According to r2SCAN, Na2CuO2 (space group #71) has a magnitude of the spin-spiral wave vector q of 332 ° per nm, a spin-spiral period of 11 angstrom and a deviation from collinearity of the nearest mutually rotated spins in the spin spiral of 83 degrees.